Computed values

1. hexagonal In₃Y₂GdO₉ (P6₃cm): r²SCAN (remark: the magnetic order is undecided) largest atomic moment 6.86 μB, magnetisation 0.38 T, lead of parallel spins over the best other order 0.0 meV per magnetic atom
2. tetragonal Al₄FeMn (P4/mmm): r²SCAN largest atomic moment 2.89 μB, magnetisation 0.00 T, size of the spin polarisation at Fermi level 0.00 %, lead of parallel spins over the best other order -14 meV per magnetic atom
3. Ba39TcBi16O16 (Fmm2): r2SCAN+rVV10 largest atomic moment 2.48 μB, magnetisation 0.00 T, lead of parallel spins over the best other order -8 meV per magnetic atom
4. tetragonal Mo₉CoBa₁₀O₄₀ (I4̄): r2SCAN+U (remark: the magnetic order is undecided) largest atomic moment 0.53 μB, magnetisation 0.01 T, lead of parallel spins over the best other order 0.0 meV per magnetic atom
5. Cr5Ge3 (Cc): r²SCAN largest atomic moment 3.28 μB, magnetisation 0.00 T, size of the spin polarisation at Fermi level 0.00 %, lead of parallel spins over the best other order -128 meV per magnetic atom
6. orthorhombic Zn₈CuCa₇O₁₆ (Pmn2₁): GGA-PBEsol largest atomic moment 0.52 μB, magnetisation 0.00 T, lead of parallel spins over the best other order -8 meV per magnetic atom
7. orthorhombic CoNi₂KO₄ (Cmmm): r2SCAN+U+rVV10 largest atomic moment 1.67 μB, magnetisation 0.00 T, lead of parallel spins over the best other order -82 meV per magnetic atom
8. triclinic Al₃₁MnO₄₇F (P1): r²SCAN (remark: the magnetic order is undecided) largest atomic moment 4.01 μB
9. orthorhombic Ni₄CoY (Cmmm): r²SCAN largest atomic moment 1.92 μB, magnetisation 0.48 T, size of the spin polarisation at Fermi level 58 %, lead of parallel spins over the best other order 36 meV per magnetic atom
10. orthorhombic Pd₃RhCsTe₂ (Amm2): r²SCAN (remark: the magnetic order is undecided) largest atomic moment 0.51 μB, magnetisation 0.00 T, size of the spin polarisation at Fermi level 0.00 %, lead of parallel spins over the best other order -1 meV per magnetic atom
11. cubic GaTaZr₂ (Fm3̄m): r²SCAN largest atomic moment 0.44 μB, magnetisation 0.11 T, size of the spin polarisation at Fermi level 27 %, lead of parallel spins over the best other order 10 meV per magnetic atom
12. triclinic Mn₃₅Sb₂O₄₀ (P1̄): r2SCAN+U largest atomic moment 4.24 μB, magnetisation 0.07 T, lead of parallel spins over the best other order -68 meV per magnetic atom
13. MnCoAl2 (I4/mmm): r²SCAN (remark: the magnetic order is undecided) largest atomic moment 3.12 μB, magnetisation 0.00 T, size of the spin polarisation at Fermi level 0.00 %, lead of parallel spins over the best other order -46 meV per magnetic atom
14. orthorhombic V₃B₂O₆ (Pnnm): HSE largest atomic moment 2.25 μB, magnetisation 0.00 T, lead of parallel spins over the best other order -88 meV per magnetic atom
15. monoclinic Al₄Ir₃CoY₄ (Pm): r²SCAN largest atomic moment 1.00 μB, magnetisation 0.00 T, size of the spin polarisation at Fermi level 0.00 %, lead of parallel spins over the best other order -38 meV per magnetic atom
16. rhombohedral Ta₂HfYb₂C₅ (R3̄m): r²SCAN (remark: the magnetic order is undecided) largest atomic moment 0.65 μB, magnetisation 0.00 T, size of the spin polarisation at Fermi level 0.00 %, lead of parallel spins over the best other order -4 meV per magnetic atom